{"formula": "orthorhombic Ba2 O3 S3 Sn2", "sg": "Fmmm", "xc": "r2SCAN", "remark": "doubtful: the cell and its end members may not have kept one structure", "excess enthalpy over a mechanical mixture of Pm-3m BaSnO3 and Pm-3m BaSnS3 [meV per atom]": 151.5}